formula & space group & case & method & result \\
\hline
CdIn$_2$SiAs$_4$ & I$\bar{4}$2m & - & r2SCAN and r2SCAN+rVV10 & electronic contribution to the dielectric constant 11.9; ionic contribution to the dielectric constant 2.86; refractive index 3.45; optical anisotropy Δn 0.008; reflectivity below the band gap 0.303; electronic polarizability 38.7 Å³ per formula unit \\
YAsO$_3$ & R3m & at 600 K & r2SCAN & a-axis phonon thermal conductivity κ$_{ph}$ 4.1 W m⁻¹ K⁻¹; κ$_L$ along b 4.1 W m⁻¹ K⁻¹; lattice thermal conductivity along the c axis 2.8 W m⁻¹ K⁻¹ \\